diamond-cubic Ge (Fd-3m), Ga on Ge's site next to N on Ge's site, at the measured lattice, charge -1, spin 1/2, about C3v symmetry, nucleus: Ge with 4 Ge at 2.45 to 2.46 Å, 8.27 Å from the atom with the most spin, mean of 6 alike by hybrid DFT (HSE06) (remark: the cell is far too small for this state; sensitive to the k-mesh; the isotropic part lacks core polarization) => isotropic ⁷³Ge hyperfine constant -12.7 MHz, ⁷³Ge anisotropic hf coupling A$_{aniso}$ (A∥ = A$_{iso}$ + 2A_aniso) -0.25 MHz
argutite (GeO$_2$), N$_{O}$-N$_{O}$ associate, charge 0, spin 1, about C2h symmetry, nucleus: Ge with 5 O at 1.86 to 1.92 Å and 1 N at 1.91 Å, 1.91 Å from the atom with the most spin, mean of 4 alike by DD-PBE0 on HSE06 geometries (remark: the isotropic part lacks core polarization) => isotropic ⁷³Ge hyperfine constant 9.63 MHz, ⁷³Ge anisotropic hf coupling A$_{aniso}$ (A∥ = A$_{iso}$ + 2A_aniso) 0.24 MHz